First-principles data

Within HSE06 hybrid DFT, In2Ti2O7 [C2/m] (-2% biaxial strain in the (001) plane) is found to have a calculated Eg of 4.9 eV. Within HSE06 hybrid DFT, Pd2GeSi [P4mm] (remark: doubtful) is found to have a ⟨vF⟩ of 8.996 10⁵ m/s. Within DFT (PBEsol), CdZn2S3 [P3m1] (at 1.5 GPa) is found to have a softest optical mode frequency at q = 0 (negative if unstable) of 43.73 1/cm. Mg6NiPtPd4 [I4/mmm] was studied in MACE-MPA-0 (machine-learned potential) (remark: doubtful: it relaxed to a cell whose proportions differ from the given one's by over 8%), where its V/N equals 16 Å³ per atom. In3AlP2As2 [Cmm2] was studied in PET-OMAD-S (machine-learned potential), where its formation energy from the elements equals -0.3 eV per atom. Within r2SCAN meta-GGA, LaInS2 [R-3m] is found to have an average electron effective mass of 0.27 m0. Within optPBE-vdW, Sc2AlN3 [P2/m] is found to have a V/N of 11 Å³ per atom. Within rVV10, Ni4TeS3 [Pm] (in the Be4TeS3 lattice) (remark: without LO-TO splitting) is found to have a highest Γ-point phonon frequency of 340 1/cm.